Calculated properties

With r²SCAN, we obtain for a substitutional oxygen impurity at the nitrogen site in Zr$_{2}$Hf$_{3}$C$_{4}$N in R$\bar{3}$m (substituted fraction x = 1/4) a lattice parameter along the a axis of 3.290 angstrom, a c lattice constant of 40.16 angstrom, an avg. dopant–NN distance (6 neighbors) of 2.386 angstrom and a relative change in volume per atom of 0.057 %. With PBEsol, we obtain for a neutral O vacancy (3-fold site) in grattarolaite (Fe3PO7) in R3m (33-atom cell) (remark: not the ground state) a calculated highest occupied to lowest unoccupied eigenvalue gap of 0.000 eV.